First-principles data

With RPBE//rev-vdW-DF2, we obtain for the step HI* + Cl* → HCl* + I* on Ru(0001) with a preadsorbed Cl coverage of 5.9 nm⁻² (A = 1.02 nm²) (remark: the barrier may be too low, as DFT didn't follow the whole path; DFT didn't follow the whole path) an energy barrier measured from the isolated adsorbed reactants of 0.77 eV and a reverse reaction barrier with respect to separately adsorbed products of 1.31 eV.